First-principles data

free-standing (110) slab of monoclinic (P21/c) Hf<sub>0.5</sub>Zr<sub>0.5</sub>O<sub>2</sub> with 8 cation layers, clean slab, biaxial strain ε = -1.5%, Hf planes alternating with Zr planes
functional: r²SCAN on r²SCAN+rVV10 geometries
remark: not checked against measurements
surface energy (mean of both faces, relative to the equally strained crystal): 1.65 J m⁻²
relative energy (unstrained monoclinic P21/c bulk taken as zero): 500.9 meV per cation
energy of the equally strained parent crystal relative to the unstrained bulk monoclinic (P21/c) phase: 24.9 meV per cation
abs. face-to-face vacuum-level offset: 0.05 eV